{"compound": "orthorhombic MoWGe2Si2", "space_group": "No. 38", "method": "PET-OMAD-S (machine-learned potential)", "E_form [eV/atom]": -0.3}